PtNiNa4Se4 (No. 8) | HSE06 (remark: doubtful: it includes the strain energy of another functional's geometry) | alloy formation enthalpy from the Cmc21 parent compounds Na2PtSe2 and Na2NiSe2 5.724 meV atom⁻¹